Within DFT-r2SCAN, SrV2O4Se2 (space group P21) is found to have an E_form of -2.21 eV atom⁻¹.
cubic In₃ScO₆ (space group No. 206) was studied in DFT-r2SCAN, where its E_form equals -2.32 eV atom⁻¹.
monoclinic Sn₄SbSe₇ (space group No. 8) was studied in rev-vdW-DF2, where its E_form equals -0.35 eV atom⁻¹.
MgNbSe3 (space group P-1) was studied in r2SCAN+rVV10, where its E_form equals -1.02 eV atom⁻¹.